pyrite-type GeN$_2$ (Pa-3, No. 205), Rh-for-Ge substitution, 1 of 16 replaced
functional: optB86b-vdW
remark: doubtful: the moment doesn't fit the electron count, so bands are partly filled on this k-mesh
total magnetization of the cell: 0.588 Bohr magnetons
largest local spin magnetic moment μ$_{spin}$: 0.197 Bohr magnetons

strontium copper oxide SrCu$_2$O$_4$ (I4$_1$/a, No. 88), Ni-for-Cu substitution, 1 of 8 replaced
functional: r²SCAN+rVV10
total magnetization of the cell: 1 Bohr magnetons
largest local spin magnetic moment μ$_{spin}$: 0.755 Bohr magnetons

magnesium lanthanum titanium oxide MgLa$_2$TiO$_6$ (P2$_1$/c, No. 14), C-for-O substitution (site 3 of 3), 1 of 24 replaced
functional: DFT-PBEsol
total magnetization of the cell: 2 Bohr magnetons
largest local spin magnetic moment μ$_{spin}$: 1.001 Bohr magnetons

Ga$_6$AlAs$_4$Sb$_3$ (Cm, No. 8), neutral Sb monovacancy (site 3 of 3), simulation box of 42 atoms
functional: DFT (LDA)
remark: doubtful
total magnetization of the cell: 0.000 Bohr magnetons
largest local spin magnetic moment μ$_{spin}$: 0.000 Bohr magnetons

TlCr5Se8 (C2/m), neutral Se vacancy (site 4 of 4), 28-atom cell
functional: DFT-PBEsol
remark: doubtful: it relaxed to a cell whose proportions differ from the given one's by over 8%
total magnetization of the cell: 32 Bohr magnetons
largest local spin magnetic moment μ$_{spin}$: 3.272 Bohr magnetons

ordered Mg$_{0.75}$Cd$_{0.125}$Zn$_{0.125}$S (P4/mmm, No. 123), As-for-S substitution (next to 6 Mg), 1 of 16 replaced
functional: DFT-PBEsol
remark: doubtful
total magnetization of the cell: 0.349 Bohr magnetons
largest local spin magnetic moment μ$_{spin}$: 0.141 Bohr magnetons

Tl$_3$TiOF$_5$ (P1, No. 1), Sb-for-Ti substitution, 1 of 4 replaced
functional: SOGGA
total magnetization of the cell: 1 Bohr magnetons
largest local spin magnetic moment μ$_{spin}$: 0.263 Bohr magnetons

magnesium zinc telluride MgZn$_2$Te$_3$ (Cmc2$_1$, No. 36), neutral Zn monovacancy (site 1 of 2), simulation box of 24 atoms
functional: r²SCAN+rVV10
remark: doubtful: the moment doesn't fit the electron count, so bands are partly filled on this k-mesh
total magnetization of the cell: 1.44 Bohr magnetons
largest local spin magnetic moment μ$_{spin}$: 0.218 Bohr magnetons

wolframite-type nickel molybdate, Rh-for-Ni substitution, 1 of 4 replaced
functional: r²SCAN+rVV10
remark: not the ground state
total magnetization of the cell: 5 Bohr magnetons
largest local spin magnetic moment μ$_{spin}$: 1.612 Bohr magnetons

perovskite YTiO3 (Pnma), N substituting for O (4-fold site), 1 in 24
functional: DFT-r2SCAN
total magnetization of the cell: 7 Bohr magnetons
largest local spin magnetic moment μ$_{spin}$: 0.699 Bohr magnetons

In$_2$Al$_2$BAs$_5$ (R3m, No. 160), neutral In monovacancy (site 1 of 2), simulation box of 40 atoms
functional: r²SCAN+D3(BJ)-ATM
remark: doubtful: the moment doesn't fit the electron count, so bands are partly filled on this k-mesh
total magnetization of the cell: 0.632 Bohr magnetons
largest local spin magnetic moment μ$_{spin}$: 0.096 Bohr magnetons

PtSSe (R-3m), V substituting for Pt, 1 in 8
functional: SOGGA11
remark: doubtful: the moment doesn't fit the electron count, so bands are partly filled on this k-mesh
total magnetization of the cell: 1.156 Bohr magnetons
largest local spin magnetic moment μ$_{spin}$: 1.211 Bohr magnetons

Cs2PbSbH (P21/m), Sn substituting for Sb, 1 in 8
functional: DFT (LDA)
remark: doubtful: the moment doesn't fit the electron count, so bands are partly filled on this k-mesh
total magnetization of the cell: 0.839 Bohr magnetons
largest local spin magnetic moment μ$_{spin}$: 0.215 Bohr magnetons

ordered Ag$_2$S$_{0.5}$Se$_{0.5}$ (P4mm, No. 99), Hg-for-Ag substitution, 1 of 16 replaced
functional: LAK
total magnetization of the cell: 1 Bohr magnetons
largest local spin magnetic moment μ$_{spin}$: 0.216 Bohr magnetons

y-yttrium disilicate, Cd-for-Y substitution, 1 of 8 replaced
functional: DFT-r2SCAN
total magnetization of the cell: 1 Bohr magnetons
largest local spin magnetic moment μ$_{spin}$: 0.229 Bohr magnetons

Ca$_2$H$_3$Br (P-3m1, No. 164), neutral interstitial Ca, simulation box of 54 atoms
functional: PBEsol+D3(BJ)
total magnetization of the cell: 2 Bohr magnetons
largest local spin magnetic moment μ$_{spin}$: 0.295 Bohr magnetons

Na2NiCrF7 (Imma), neutral F vacancy (next to 1 Cr), 44-atom cell
functional: r²SCAN+rVV10
remark: not the ground state
total magnetization of the cell: 21 Bohr magnetons
largest local spin magnetic moment μ$_{spin}$: 3.129 Bohr magnetons

ordered In$_{0.75}$Ga$_{0.25}$Te$_{0.125}$Se$_{0.875}$, neutral antisite Te on the Ga sublattice (next to 1 In, 1 Se and 2 Te) in a sheet, simulation box of 32 atoms
functional: DFT-PBEsol
total magnetization of the cell: 1 Bohr magnetons
largest local spin magnetic moment μ$_{spin}$: 0.311 Bohr magnetons

cadmium mercury zinc sulfide Cd$_2$HgZn$_3$S$_6$ (P3m1, No. 156), Cu-for-Zn substitution (site 1 of 3), 1 of 12 replaced
functional: SOGGA
remark: doubtful: the moment doesn't fit the electron count, so bands are partly filled on this k-mesh
total magnetization of the cell: 0.555 Bohr magnetons
largest local spin magnetic moment μ$_{spin}$: 0.193 Bohr magnetons

silver copper aluminum sulfide AgCuAl$_2$S$_4$ (I-42m, No. 121), Co-for-Al substitution, 1 of 8 replaced
functional: DFT-HSE06
remark: doubtful
total magnetization of the cell: 4 Bohr magnetons

delafossite copper indium oxide (R-3m, No. 166), Er-for-In substitution, 1 of 7 replaced
functional: DFT-r2SCAN
total magnetization of the cell: 3 Bohr magnetons
largest local spin magnetic moment μ$_{spin}$: 2.939 Bohr magnetons

CdI2-type nickel dioxide, Cu-for-Ni substitution, 1 of 9 replaced
functional: r²SCAN+rVV10
total magnetization of the cell: 1 Bohr magnetons
largest local spin magnetic moment μ$_{spin}$: 0.543 Bohr magnetons

vanadium(III) oxyfluoride (Pnma, No. 62), N-for-O substitution, 1 of 8 replaced
functional: DFT-r2SCAN
total magnetization of the cell: 15 Bohr magnetons
largest local spin magnetic moment μ$_{spin}$: 1.692 Bohr magnetons

ordered MgS$_{0.5}$Se$_{0.5}$ (I-42d, No. 122), I-for-S substitution, x_I = 25%
functional: r²SCAN+D3(BJ)-ATM
total magnetization of the cell: 1 Bohr magnetons
largest local spin magnetic moment μ$_{spin}$: 0.054 Bohr magnetons

InGa2AlSe4 (P3m1), Pb substituting for Al (next to 1 In and 3 Se), 1 in 6
functional: r²SCAN+rVV10
remark: doubtful
total magnetization of the cell: 0.125 Bohr magnetons
largest local spin magnetic moment μ$_{spin}$: 0.017 Bohr magnetons

radium calcium antimonide RaCa$_2$Sb$_2$ (P-3m1, No. 164), S-for-Sb substitution, 1 of 12 replaced
functional: AM05
remark: doubtful: the moment doesn't fit the electron count, so bands are partly filled on this k-mesh
total magnetization of the cell: 0.787 Bohr magnetons
largest local spin magnetic moment μ$_{spin}$: 0.020 Bohr magnetons

Sc$_3$NO$_3$ (P2$_1$/m, No. 11), C-for-N substitution, 1 of 4 replaced
functional: r²SCAN+D3(BJ)-ATM
total magnetization of the cell: 1 Bohr magnetons
largest local spin magnetic moment μ$_{spin}$: 0.509 Bohr magnetons

MgZrTiO5 (Cm), neutral Ti vacancy (site 2 of 2), 48-atom cell
functional: r²SCAN+D3(BJ)
total magnetization of the cell: 2 Bohr magnetons
largest local spin magnetic moment μ$_{spin}$: 0.617 Bohr magnetons

Cd$_4$Hg$_2$Se$_3$Te$_3$ (P3m1, No. 156), Ag-for-Hg substitution (next to 1 Se and 3 Te), 1 of 6 replaced
functional: optB88-vdW
remark: doubtful
total magnetization of the cell: 0.001 Bohr magnetons
largest local spin magnetic moment μ$_{spin}$: 0.000 Bohr magnetons

CuCNS (P63mc), Hf substituting for Cu, 1 in 8
functional: DFT-PBEsol
total magnetization of the cell: 2.998 Bohr magnetons
largest local spin magnetic moment μ$_{spin}$: 0.483 Bohr magnetons

sodium bismuth hafnium oxide NaBiHf$_2$O$_6$ (C2/m, No. 12), Lu-for-Hf substitution, 1 of 6 replaced
functional: DFT-PBEsol
total magnetization of the cell: 1 Bohr magnetons
largest local spin magnetic moment μ$_{spin}$: 0.234 Bohr magnetons

3R-copper aluminum oxide, Ti-for-Cu substitution, 1 of 13 replaced
functional: DFT-PBEsol
total magnetization of the cell: 2.927 Bohr magnetons
largest local spin magnetic moment μ$_{spin}$: 1.092 Bohr magnetons